{"compound": "(11-20) ordered InP0.8As0.2 surface", "space_group": "R-3m", "system": "7.7 Å slab", "method": "DFT-r2SCAN", "work function [eV]": 4.9}